First-principles data

Crystal  Symmetry  Case  Theory  Remark  Result
Gd3Ga5O12  Ia-3d  interstitial Cu  DFT (r2SCAN)  may include the filling of a band, with the framework broken  binding energy of one added Cu atom -4.80 eV
V3TiC  Pnma  (001) slab  DFT (r2SCAN)  -  work function 3.76 eV
Cu2ZnSnTe3Se  P1  (011) surface  r2SCAN+rVV10  -  surface energy 0.53 J/m2
chalcopyrite SnZnP2  -  -  hybrid DFT (HSE06)  -  energy of the cheapest swap of two unlike atoms 0.84 eV
GaFeNiO4  P4122  -  DFT (r2SCAN)  -  largest atomic moment 3.90 μB; magnetisation 0.00 T; lead of parallel spins over the best other order -5 meV per magnetic atom
NbAl2  P63/mmc  (10-13) surface  DFT (r2SCAN)  -  surface energy 1.65 J/m2
ZrSc2O  Cmmm  -  DFT (r2SCAN)  -  density 4.65 g/cm³; energy above competing phases 40 meV/atom; cohesive energy 5.72 eV/atom; states at Fermi level 0.89 per eV per atom
Au3La4Ge  Pmm2  (001) slab  DFT (r2SCAN)  -  surface energy 0.71 J/m2
MgPrGe  P4/nmm  (112) slab  DFT (r2SCAN)  -  surface energy 0.95 J/m2
Na2PdSe2  Cmc21  -  an optimally tuned hybrid with spin-orbit coupling  -  calculated band gap 1.88 eV
orthorhombic CsCaI3  Pnma  -  r2SCAN+rVV10  -  formation energy -1.84 eV/atom
Zn15Nd2Ge2  R-3m  -  DFT (PBEsol)  4f moments left out  magnetic moment 0.00 μB/atom
Hf6ZrTi  P-6m2  -  DFT (r2SCAN)  -  formation energy 0.03 eV/atom
Nd3NaGeS7  P63  (10-11) slab  DFT (r2SCAN)  -  surface energy 0.76 J/m2
Nb3S2  I4/mmm  (001) slab  the study of adsorption in HSE06 (starting from r2SCAN's structures)  -  adsorption energy of H by HSE06 0.43 eV
La3Ni3Ga  Cmcm  (010) surface, no spin  DFT (r2SCAN)  -  surface energy 0.87 J/m2